According to r2SCAN, an H atom (neighbours Ga at 1.73 Å (which has 3 O), Zn at 1.85 Å (3 O), Zn at 2.15 Å (3 O); nearest O at 2.68 and 2.75 Å) at an O vacancy holding two H (charge +2; as one H on metal and a hydroxyl; the missing O was bonded to 1 In, 1 Ga and 2 Zn; nearest metals Ga at 1.9 Å, Zn at 2.0 Å, Zn at 2.2 Å, In at 3.1 Å and Ga at 3.5 Å) in amorphous multicomponent oxide with In, Ga and Zn cations in a mole ratio of 1:3:6 (remark: such values missed their lab check, which had only other elements; a learned potential made the glass; the sign means little, as η is near 1) has a quadrupole coupling C_Q of ²H of 0.037 MHz and a field-gradient asymmetry η of 0.86.

At the r2SCAN level, an H atom (neighbours Zn at 1.60 Å (which has 3 O), Zn at 1.76 Å (3 O); nearest O at 2.64 and 2.67 Å) at an O vacancy holding one H (charge -1; as H on metal; the missing O was bonded to 1 In, 1 Ga and 2 Zn; nearest metals Zn at 1.8 Å, In at 2.0 Å, Ga at 2.2 Å, Zn at 2.3 Å and In at 3.4 Å) in amorphous phase of InGaZnO4 (270 K/ps quench) (remark: such values missed their lab check, which had only other elements; a learned potential made the glass; it may ionize in a larger cell; metals trap two of the electrons, and in HSE06 such forms are almost never as stable as charge +1; includes a lasting rearrangement of the glass) shows a quadrupole coupling C_Q of ²H of 0.048 MHz and a field-gradient asymmetry η of 0.81.

At the HSE06 on r²SCAN geometries level, an H atom (neighbours Zn at 1.63 Å (which has 3 O), Zn at 1.76 Å (3 O); nearest O at 2.66 and 2.71 Å) at an O vacancy holding one H (charge +1; as H on metal; the missing O was bonded to 1 In and 3 Zn; nearest metals Zn at 1.9 Å, Zn at 2.0 Å, Zn at 2.1 Å, Zn at 2.7 Å and In at 3.0 Å) in amorphous In-Zn oxide (In:Zn = 1:1) (remark: such values missed their lab check, which had only other elements; a learned potential made the glass; includes a lasting rearrangement of the glass) shows a quadrupole coupling C_Q of ²H of 0.073 MHz and a field-gradient asymmetry η of 0.24.

At the LAK on r²SCAN geometries level, an H atom (neighbours Ga at 1.65 Å (which has 3 O), In at 1.93 Å (4 O); nearest O at 2.46 and 2.48 Å) at an O vacancy holding one H (charge -1; as H on metal; the missing O was bonded to 2 In and 1 Ga; nearest metals In at 2.0 Å, In at 2.0 Å, In at 3.4 Å, In at 3.4 Å and In at 3.5 Å) in amorphous In-Ga oxide (In:Ga = 3:1) (remark: such values missed their lab check, which had only other elements; a learned potential made the glass; metals trap two of the electrons, and in HSE06 such forms are almost never as stable as charge +1) shows a quadrupole coupling C_Q of ²H of 0.083 MHz and a field-gradient asymmetry η of 0.12.

According to LAK on r²SCAN geometries, an H atom (neighbours Ga at 1.62 Å (which has 3 O), In at 2.08 Å (5 O); nearest O at 2.61 and 2.65 Å) at an O vacancy holding one H (charge -1; as H on metal; the missing O was bonded to 2 In, 1 Ga and 1 Zn; nearest metals In at 1.5 Å, In at 1.8 Å, In at 2.6 Å, In at 2.8 Å and Ga at 3.4 Å) in amorphous multicomponent oxide with In, Ga and Zn cations in a mole ratio of 2:3:1 (remark: such values missed their lab check, which had only other elements; a learned potential made the glass; metals trap two of the electrons, and in HSE06 such forms are almost never as stable as charge +1) has a quadrupole coupling C_Q of ²H of 0.081 MHz and a field-gradient asymmetry η of 0.10.

At the LAK on r²SCAN geometries level, an H atom (of a hydroxyl; nearest O at 0.976 and 2.17 Å; its O has In at 2.17 Å (which has 6 O), In at 2.37 Å (6 O), In at 2.45 Å (5 O)) at an O vacancy holding two H (charge +2; as one H on metal and a hydroxyl; the missing O was bonded to 4 In; nearest metals In at 2.0 Å, In at 2.3 Å, In at 2.4 Å, In at 3.0 Å and In at 3.7 Å) in In2O3 in the amorphous state (remark: such values missed their lab check, which had only other elements; a learned potential made the glass) shows a quadrupole coupling C_Q of ²H of 0.265 MHz and a field-gradient asymmetry η of 0.05.

According to HSE06 on r²SCAN geometries, an H atom (neighbours In at 1.74 Å (which has 4 O), In at 2.38 Å (6 O); nearest O at 2.38 and 2.73 Å) at interstitial H (charge -1; as H on metal; nearest metals In at 1.7 Å, In at 2.4 Å, In at 3.1 Å, Zn at 3.3 Å and Zn at 3.6 Å) in amorphous In-Ga-Zn oxide (In:Ga:Zn = 4:2:3) (remark: such values missed their lab check, which had only other elements; a learned potential made the glass; usually not the lowest form at this charge) has a quadrupole coupling C_Q of ²H of 0.055 MHz and a field-gradient asymmetry η of 0.26.

According to HSE06 on r²SCAN geometries, an H atom (neighbours In at 1.95 Å (which has 5 O), In at 2.14 Å (4 O), In at 2.30 Å (6 O); nearest O at 2.41 and 2.57 Å) at an O vacancy holding two H (charge 0; as two H on metals; the missing O was bonded to 4 In; nearest metals In at 2.1 Å, In at 2.2 Å, In at 2.6 Å, In at 2.6 Å and In at 3.5 Å) in amorphous In-Ga-O with In:Ga = 2:1 (remark: such values missed their lab check, which had only other elements; a learned potential made the glass; the sign means little, as η is near 1) has a quadrupole coupling C_Q of ²H of 0.031 MHz and a field-gradient asymmetry η of 0.95.

According to HSE06 on r²SCAN geometries, an H atom (of a hydroxyl; nearest O at 0.980 and 2.68 Å; its O has In at 2.18 Å (which has 6 O), In at 2.21 Å (6 O)) at interstitial H (charge -1; as a hydroxyl; nearest metals In at 2.3 Å, Zn at 2.4 Å, In at 2.6 Å, In at 2.7 Å and In at 3.4 Å) in amorphous In-Ga-Zn oxide (In:Ga:Zn = 4:1:1) (remark: such values missed their lab check, which had only other elements; a learned potential made the glass; it may ionize in a larger cell; metals trap two of the electrons, and in HSE06 such forms are almost never as stable as charge +1; includes a lasting rearrangement of the glass) has a quadrupole coupling C_Q of ²H of 0.259 MHz and a field-gradient asymmetry η of 0.04.

According to HSE06 on r²SCAN geometries, an H atom (of a hydroxyl; nearest O at 0.986 and 1.91 Å; its O has In at 2.08 Å (which has 5 O), In at 2.28 Å (4 O), Zn at 2.29 Å (5 O)) at interstitial H (charge -1; as a hydroxyl; nearest metals Zn at 2.3 Å, In at 2.5 Å, In at 2.8 Å, Zn at 2.8 Å and Ga at 3.1 Å) in amorphous multicomponent oxide with In, Ga and Zn cations in a mole ratio of 1:1:2 (remark: such values missed their lab check, which had only other elements; a learned potential made the glass; it may ionize in a larger cell; metals trap two of the electrons, and in HSE06 such forms are almost never as stable as charge +1; includes a lasting rearrangement of the glass) has a quadrupole coupling C_Q of ²H of 0.236 MHz and a field-gradient asymmetry η of 0.06.

At the HSE06 on r²SCAN geometries level, an H atom (neighbours Ga at 1.69 Å (which has 4 O), Ga at 1.71 Å (4 O); nearest O at 2.48 and 2.50 Å) at interstitial H (charge -1; as H on metal; nearest metals Ga at 1.7 Å, Ga at 1.7 Å, Ga at 2.8 Å, Ga at 3.1 Å and Zn at 3.3 Å) in amorphous multicomponent oxide with In, Ga and Zn cations in a mole ratio of 2:1:1 (remark: such values missed their lab check, which had only other elements; a learned potential made the glass; usually not the lowest form at this charge) shows a quadrupole coupling C_Q of ²H of 0.075 MHz and a field-gradient asymmetry η of 0.32.

According to LAK on r²SCAN geometries, an H atom (of a hydroxyl; nearest O at 0.974 and 2.29 Å; its O has In at 2.24 Å (which has 6 O), In at 2.28 Å (6 O), In at 2.36 Å (6 O)) at interstitial H (charge +1; as a hydroxyl; nearest metals In at 2.5 Å, In at 2.6 Å, In at 2.7 Å, In at 2.9 Å and In at 3.1 Å) in amorphous multicomponent oxide with In, Ga and Zn cations in a mole ratio of 10:1:1 (remark: such values missed their lab check, which had only other elements; a learned potential made the glass; includes a lasting rearrangement of the glass) has a quadrupole coupling C_Q of ²H of 0.277 MHz and a field-gradient asymmetry η of 0.04.